First-principles data

We ran r²SCAN+rVV10 on the etch step H(g) → H (on its neighbour Ge), with the surface's Ge-Ge parted (the first reaction of H• near the Ge-Ge chain bond of (*Ge)(*GeF)2GeF) on Ge(110) terminated with one F per outermost Ge atom (1.36 nm² cell) (remark: this method missed its lab check on barriers; another bond may react more easily; no saddle was found; semilocal DFT tends to lower or remove radicals' barriers) and found that its energy barrier from the start of the reaction path is 0.00 eV.
We ran harmonic transition-state theory on optB88-vdW//rev-vdW-DF2 on the reaction [CH3][N]1[SiH]2[N]([CH3])[C]12[CH3]* → cyclo[C(CH3)(NCH3)N(CH3)SiH]* on Ni/Si-terminated NiSi(010) (axes b < a < c) (remark: the same calculation in rev-vdW-DF2 missed its lab check on barriers; a pose with a barely broken bond is lower; it probably has a faster way to split; further bonds break past the saddle) and found that its log10 of the forward rate constant in s⁻¹ at 200 °C is 8.7, its log10 of the forward rate constant in s⁻¹ at 300 °C is 9.6 and its log10 of the forward rate constant in s⁻¹ at 400 °C is 10.2.
We ran DD-r²SCAN on a vacancy of Se in zinc-blende ZnSe [F-43m] (net spin 0 μB at charge +2 and 1 μB at charge +1) (remark: one charge is never the lowest (negative U); from an extrapolated curve; such values missed their lab check) and found that its energy released on relaxing charge state +1 from the equilibrium geometry of charge state +2 to its own is 0.82 eV.
When a bilayer of α-In2Se3-type Ga2Te3 (fourfold side down) in AbBcA CbBaC stacking (sites lettered from the bottom, anions in capitals) is calculated with r²SCAN+rVV10 (remark: not checked against measurements; rough, as the gap is nearly or fully closed; a layer's own planes slip at some shifts, so it may keep its form only by symmetry), the energy of this stacking minus that of AbBcA BaAcB stacking is -1.47 meV per unit cell, the electrostatic potential jump from the vacuum below to the vacuum above is -1236.5 mV and the net electron gain of the top layer from the bottom layer is -12.30 ×10¹² cm⁻².
When Ru(CO)$_{5}$ adsorbed on the Ru(0001) surface precovered with 3.8 × 10^14 CO/cm² (1.59 nm² cell) is calculated with rev-vdW-DF2 (remark: this method missed its lab check on clean surfaces; a ligand is bound by another atom than usual; it may split as it lands), the ΔE$_{ads}$ (negative for stable adsorption) is -4.25 eV.
We ran TASK on C_O + H near the interface of amorphous HfO$_{2}$ on amorphous InGa$_{3}$Zn$_{2}$O$_{8}$ (6.8 Å into the amorphous InGa3Zn2O8 from interface 2) (remark: one site in one model; a metastable level in HSE06; the glass itself may hold the carrier; includes a wider rearrangement of the stack; the same calculation in HSE06 missed its lab check) and found that its +2/+1 trap level above the valence band edge of amorphous InGa$_{3}$Zn$_{2}$O$_{8}$ is 0.63 eV and its +1/0 trap level above the valence band edge of amorphous InGa$_{3}$Zn$_{2}$O$_{8}$ is 2.07 eV.
When F on the C site complexed with vanadium on the Si site in 4H-carborundum (4H polytype, charge +1, spin 3/2, on the hexagonal site of C and the quasi-cubic site of Si, about C1 symmetry, nucleus: V with 3 C at 2.00 to 2.04 Å and 1 F at 2.05 Å, part of the defect and with the most spin) is calculated with DFT-HSE06 (remark: transition-metal guests' couplings missed their lab check; this charge is never the stable one; a state with opposed spins is lower; the ground state is unsure; the orbital term is left out, and may be large), the A$_{iso}$(⁵¹V) is -41.1 MHz and the ⁵¹V anisotropic hyperfine coupling constant b (A$_{∥}$ = A$_{iso}$ + 2b) is 14.1 MHz.
When the gas-phase protolysis In(NH2)F2 + NH3 → In(NH2)2F + HF is calculated with collision-limit rate theory on CCSD(T)//ωB97X-D3(BJ) (remark: the same calculation in ωB97M-V missed its lab check on rates; no saddle was found, and the real rate may be far lower; the pair may be trapped as a complex), the upper limit to log₁₀ k at 100 °C (high-pressure limit, k in cm³ molecule⁻¹ s⁻¹) is -14.5, the upper limit to log₁₀ k at 200 °C (high-pressure limit, k in cm³ molecule⁻¹ s⁻¹) is -13.4, the upper limit to log₁₀ k at 300 °C (high-pressure limit, k in cm³ molecule⁻¹ s⁻¹) is -12.6 and the upper limit to log₁₀ k at 400 °C (high-pressure limit, k in cm³ molecule⁻¹ s⁻¹) is -12.1.
When Ge diffusing by the vacancy mechanism in titanium diboride [P6/mmm, no. 191] (on Ti's site, paired with a vacancy of Ti) is calculated with DFT-r2SCAN, the QTAIM (Bader) net atomic charge of Ge at the saddle point is 0.47 e, the Ge magnetic moment at the saddle point is 0 Bohr magnetons, the saddle-point relaxation volume is 7.8 Å^3, the shortest Ge-B interatomic distance at the saddle point is 2.19 Å and the shortest Ge-Ti interatomic distance at the saddle point is 2.41 Å.
We ran RPBE on r²SCAN geometries on a $\mathrm{Zr_{Ru}}$ center in ruthenium monoaluminide [Pm-3m, no. 221] (remark: not checked against measurements) and found that its solution energy of Zr relative to bulk Zr and bulk Ru is 0.41 eV.
We ran LAK on r²SCAN geometries on an O atom (bonded to 1 In, 1 Ga and 1 Zn; 3.98 Å from the defect) at interstitial H (charge -1; as H on metal; nearest metals Zn at 1.6 Å, Ga at 1.9 Å, Ga at 2.7 Å, Zn at 2.7 Å and Zn at 3.6 Å) in amorphous oxide with a metal composition of In:Ga:Zn = 1:3:2 (remark: such values missed their lab check; a learned potential made the glass; usually not the lowest form at this charge) and found that its NQCC C_Q for ¹⁷O is 4.57 MHz.
When CH2CHCHC adsorbed on Al/Cu-terminated θ-CuAl2(101) is calculated with rev-vdW-DF2 (remark: this method missed its lab check; the surface itself rearranges), the ΔE$_{f}$ [CH$_{4}$(g)/H$_{2}$(g) reference] is 4.86 eV.
When the F_O defect in a-In-Zn-O (In/Zn = 1/3) is calculated with HSE06 (relaxed in HSE06) (remark: a learned potential made the glass; not checked against measurements; the sites that gave a value needn't be typical), the O vacancy filling energy standard deviation across sites (½F$_{2}$ as the source, initial charge 0, final charge +1, Fermi energy at the CBM) is 0.31 eV.
We ran r²SCAN+rVV10 on the reaction La-O + NH3 → La-NH2 + H-O of one molecule with one La-O bond in amorphous La2Hf2O7 (lowest found in a search over such bonds) (remark: barely checked against measurements; a learned potential made the glass; probably about 0.2 eV too low, to judge by coupled cluster on molecules; the search is unsure in glasses with a metal; the energy may include a settling of the glass) and found that its barrier height ΔE‡ relative to the infinitely separated molecule and glass is 0.03 eV.
When antipolar orthorhombic (Pbca) ZrO2 with Zn on 3.12% of the cation sites and Mo on 3.12% of the cation sites (stress-free, one quasi-random Zr30ZnMoO64 cell) is calculated with r²SCAN+rVV10, the effective coordination of Zn atoms is 5.8, the mean Zn bond length is 2.152 Å, the effective coordination of Zr atoms is 6.8, the mean Zr bond length is 2.146 Å, the effective coordination of Mo atoms is 6.3 and the mean Mo bond length is 1.974 Å.
We ran HSE06 on r²SCAN geometries on an In atom (bonded to 6 O; 3.92 Å from the defect) at interstitial H (charge -1; as a hydroxyl; nearest metals In at 2.6 Å, In at 2.7 Å, In at 2.7 Å, In at 2.7 Å and In at 2.9 Å) in amorphous In2O3 (remark: such values missed their lab check, which had only other elements; a learned potential made the glass; it may ionize in a larger cell; metals trap two of the electrons, and in HSE06 such forms are almost never as stable as charge +1; the sign means little, as η is near 1) and found that its ¹¹⁵In NQCC (C_Q) is 165 MHz.